Computed values

- amorphous Si$_{3}$N$_{4}$ surface bearing 4.3 fluorine atoms and 4.3 NH groups per square nanometer, etch step (*N)SiF3 + HF(g) + H2O(g) → *NH + H2O(g) + SiF4(g) (HF breaking the last Si-N back bond, with H2O as the proton's relay; once the site has reacted with 2 HF), Si center with bond distances of 1.57, 1.57 and 1.58 Å to F and 1.68 Å to N before reaction, 1.68 Å bond cleaved, 1.16 nm² simulation cell: HSE06-D3(BJ)//r2SCAN+rVV10 (remark: one patch of a glass that a learned potential made; one site of one small amorphous model; the reference surface relaxed to a lower form; the surface is metastable, as it has a lower form) calculated energy gap E$_{g}$ of the thin slab with its surface states prior to the reaction 5.09 eV, E$_{HOMO}$ − E$_{vac}$ of the slab before reaction -7.08 eV, lowest unoccupied level of the slab relative to the vacuum level before reaction -1.99 eV
- Si$_{0.5}$Ge$_{0.5}$(100)-2×1 with one Cl saturating the dangling bond of each dimer atom, etch step (*Si)2SiCl2 + H(g) → (*Si)SiHCl2 + *Si• (H• breaking the Si-Si back bond; once the site has reacted with 1 Cl2), at a site with one Si that starts bonded to Cl at 2.04, Cl at 2.06, Si at 2.33 and Si at 2.33 Å, whose 2.33 Å bond breaks, 1.22 nm² cell: HSE06-D3(BJ)//r2SCAN+rVV10 (remark: includes the strain of a crowded layer; its k-points omit Γ, so the gap may be too wide; one random arrangement of the alloy) calculated energy gap E$_{g}$ of the thin slab with its surface states prior to the reaction 1.84 eV, E$_{HOMO}$ − E$_{vac}$ of the slab before reaction -6.56 eV, lowest unoccupied level of the slab relative to the vacuum level before reaction -4.72 eV, calculated HOMO–LUMO gap of the thin slab after the step (including surface states, any gaseous product removed) 1.27 eV, highest occupied eigenvalue of the reacted slab, referenced to the vacuum level, with no gas-phase products present -6.13 eV, slab LUMO energy vs. vacuum after reaction, with any gas-phase product removed -4.86 eV
- α-cristobalite SiO$_{2}$(101) with 4.9 NH$_{2}$ per 100 Å², etch step (*O)3SiF + H2O(g) → (*O)2SiF(OH) + *OH (H2O breaking the Si-O back bond), A$_{cell}$ = 1.63 nm²: r2SCAN+rVV10 (remark: the surface is metastable, as it has a lower form) calculated energy gap E$_{g}$ of the thin slab with its surface states prior to the reaction 5.26 eV, calculated energy gap E$_{g}$ of the thin slab with its surface states at the transition state 5.48 eV, calculated band gap of the thin slab with adsorbed products, including surface states 5.48 eV
- (2×1)-reconstructed Si(100) surface with each dimer atom capped by a single H, etch step (*Si)2(*SiH)Si(OH) + H2O2(g) → (*Si)(*SiH)Si(OH)2 + *Si(OH) (H2O2 breaking the Si-Si back bond), A$_{cell}$ = 1.18 nm²: HSE06-D3(BJ)//r2SCAN+rVV10 (remark: its k-points omit Γ, so the gap may be too wide) calculated energy gap E$_{g}$ of the thin slab with its surface states prior to the reaction 2.09 eV, E$_{HOMO}$ − E$_{vac}$ of the slab before reaction -5.39 eV, lowest unoccupied level of the slab relative to the vacuum level before reaction -3.30 eV, calculated HOMO–LUMO gap of the thin slab after the step (including surface states, any gaseous product removed) 2.29 eV, highest occupied eigenvalue of the reacted slab, referenced to the vacuum level, with no gas-phase products present -5.41 eV, slab LUMO energy vs. vacuum after reaction, with any gas-phase product removed -3.12 eV
- Ge(110), with one H on each top Ge atom, etch step (*Ge)(*GeH)2GeF + F2(g) → (*Ge)(*GeH)GeF2 + *GeHF (F2 breaking the Ge-Ge chain bond), 1.36 nm² cell: r2SCAN+rVV10 (remark: its k-points omit Γ, so the gap may be too wide) calculated energy gap E$_{g}$ of the thin slab with its surface states prior to the reaction 2.13 eV
- bare α-Al2O3(1-102), etch step *OH + *OH → *O + H2O(g) (H2O forming from OH and a neighbouring OH; once the site has reacted with 2 HBr), 1.22 nm² cell: r2SCAN+rVV10 (remark: the initial surface may have a lower form) calculated energy gap E$_{g}$ of the thin slab with its surface states prior to the reaction 4.68 eV
- hydroxylated monoclinic HfO$_{2}$ (001) with a bridging OH density of 7.6 nm⁻², reaction O-H* + (O)2GaMe* → (O)3Ga* + CH4 (later ligand exchange; following O-H* + GaMe3 → O-GaMe2* + CH4 and then O-H* + O-GaMe2* → (O)2GaMe* + CH4; the grafted Ga is bonded to three O of the surface), A$_{cell}$ = 1.06 nm²: HSE06-D3(BJ)//r2SCAN+rVV10 calculated initial band gap E$_{g}$ of the thin slab with its surface states 5.86 eV, E$_{HOMO}$ − E$_{vac}$ of the slab before the reaction step -7.63 eV, slab LUMO energy relative to vacuum before the reaction step -1.77 eV, calculated band gap E$_{g}$ of the thin slab with surface states at the transition-state geometry 5.24 eV